{"compound": "cubic Fr₂KDyCl₆", "space_group": "#225", "method": "r2SCAN+rVV10", "remark": "4f levels left out", "calculated bandgap [eV]": 5.7}
{"compound": "Na4PbCl6", "space_group": "Cmcm", "method": "DFT-HSE06", "calculated bandgap [eV]": 5.2}
{"compound": "triclinic Mo₄(P₄O₁₃)(PO₄)(P₂O₇)", "space_group": "#2", "method": "DFT-HSE06", "calculated bandgap [eV]": 1.2}
{"compound": "CuHgSCl", "space_group": "Pbam", "observed": "CuHgSCl (orthorhombic): band gap = 1.52 eV (298 K)", "method": "r2SCAN+rVV10", "calculated bandgap [eV]": 0.8}